1. slab model of the antipolar orthorhombic Pbca ZrO2 (100) surface (free-standing, 8 cation layers), indexed with a = 10.1 Å, b = 5.3 Å, c = 5.1 Å, no adsorbates: HSE06 on r2SCAN+rVV10 geometries (remark: this method missed its lab check; the k-mesh can miss a band edge) ionisation energy (from the bulk band edge, mean of both faces) 8.50 eV